DFT results

La2Pt3InSi4 in No. 21, germanium replacing silicon (site 3 of 3), substituted fraction x = 1/12
functional: HSE06 hybrid DFT
N(E) within ~0.4 eV of E_F: 0.255 states/eV per atom

Sc3Pd2Cu in No. 123
functional: DFT (PBEsol)
N(E) within ~0.4 eV of E_F: 0.727 states/eV per atom

perovskite SrFeO3, indium replacing iron, substituted fraction x = 1/7
functional: DFT-LDA
N(E) within ~0.4 eV of E_F: 0.237 states/eV per atom
spin polarisation of the electronic states near the Fermi level: -29.19 %
total spin magnetic moment of the cell: 20.76 μ_B
maximum site-projected spin moment: 2.705 μ_B

Sr4In2Au6Sn3Ge5 in No. 42
functional: HSE06 hybrid DFT
N(E) within ~0.4 eV of E_F: 0.235 states/eV per atom
mixing enthalpy with respect to P-4m2 Sr2InAu3Sn4 and P-4m2 Sr2InAu3Ge4: 3.803 meV/atom

PuPt2 in Fd-3m, Ti substituting for Pu, 1 in 8
functional: r2SCAN meta-GGA
N(E) within ~0.4 eV of E_F: 1.248 states/eV per atom
spin polarisation of the electronic states near the Fermi level: 59.98 %
total spin magnetic moment of the cell: 38.15 μ_B
maximum site-projected spin moment: 5.050 μ_B

La2IrPt3Si4 in No. 115, neutral interstitial carbon, 40-atom host supercell
functional: r2SCAN+SOC
N(E) within ~0.4 eV of E_F: 0.416 states/eV per atom

SrAu4CuGa2 in No. 166, silver replacing copper, substituted fraction x = 1/4
functional: r2SCAN meta-GGA
N(E) within ~0.4 eV of E_F: 0.340 states/eV per atom

double perovskite Ca3ReO6
functional: HSE06 hybrid DFT
N(E) within ~0.4 eV of E_F: 0.005 states/eV per atom
maximum site-projected spin moment: 0.521 μ_B

tetragonal YC2 in I4/mmm, Hf substituting for Y, 1 in 8
functional: HSE06 hybrid DFT
N(E) within ~0.4 eV of E_F: 0.216 states/eV per atom

Ge2C in P21, neutral Ge vacancy (next to 4 Ge), 24-atom cell
functional: DFT (PBEsol)
N(E) within ~0.4 eV of E_F: 0.202 states/eV per atom

Hf4Cu4Ge2Si2BiSb3 in No. 42
functional: DFT-LDA
N(E) within ~0.4 eV of E_F: 0.267 states/eV per atom

AuSn4Sb3 in Pmn21
functional: HSE06 hybrid DFT
N(E) within ~0.4 eV of E_F: 0.091 states/eV per atom

Fe3Co4Pt in No. 139, neutral cobalt on the platinum site, 32-atom host supercell
functional: DFT (PBEsol)
N(E) within ~0.4 eV of E_F: 0.869 states/eV per atom
spin polarisation of the electronic states near the Fermi level: -53.95 %
total spin magnetic moment of the cell: 62.72 μ_B
maximum site-projected spin moment: 2.839 μ_B

Cu3Au5In in No. 44
functional: r2SCAN+rVV10+SOC
N(E) within ~0.4 eV of E_F: 0.305 states/eV per atom
mixing enthalpy with respect to I4/mmm Cu8In and I4/mmm Au8In: -28.73 meV/atom

Ba4SrInGa5 in No. 187, silicon replacing gallium (3-fold site), substituted fraction x = 1/20
functional: r2SCAN meta-GGA
N(E) within ~0.4 eV of E_F: 0.559 states/eV per atom

SrPt2B in No. 153, gallium replacing boron, substituted fraction x = 1/9
functional: DFT (PBEsol)
N(E) within ~0.4 eV of E_F: 0.355 states/eV per atom

La2RuPt3As4 in No. 115, neutral lanthanum vacancy, 30-atom host supercell
functional: r2SCAN meta-GGA
N(E) within ~0.4 eV of E_F: 0.549 states/eV per atom

TaW7 in No. 123, niobium replacing tantalum, substituted fraction x = 1/4
functional: r2SCAN+rVV10
N(E) within ~0.4 eV of E_F: 0.366 states/eV per atom

Co3Si in P63/mmc
functional: BLYP
N(E) within ~0.4 eV of E_F: 1.271 states/eV per atom

V3Ga2N in No. 213, carbon replacing nitrogen, x_C = 12.5%
functional: DFT (PBEsol)
N(E) within ~0.4 eV of E_F: 0.616 states/eV per atom

La2Pt4PdGa3 in No. 21
functional: r2SCAN meta-GGA
N(E) within ~0.4 eV of E_F: 0.462 states/eV per atom

Pd3Pt2NiGe3 in No. 6, silicon replacing platinum (4-fold site), substituted fraction x = 1/8
functional: DFT (PBEsol)
N(E) within ~0.4 eV of E_F: 0.270 states/eV per atom

VSn3S4Te4 in No. 156
functional: rVV10
N(E) within ~0.4 eV of E_F: 0.537 states/eV per atom
spin polarisation of the electronic states near the Fermi level: 26.23 %
maximum site-projected spin moment: 1.387 μ_B

Mn2AlB2 MAB phase, germanium replacing aluminum, substituted fraction x = 1/5
functional: HSE06 hybrid DFT
N(E) within ~0.4 eV of E_F: 0.279 states/eV per atom
spin polarisation of the electronic states near the Fermi level: -58.65 %
total spin magnetic moment of the cell: 26.12 μ_B
maximum site-projected spin moment: 2.766 μ_B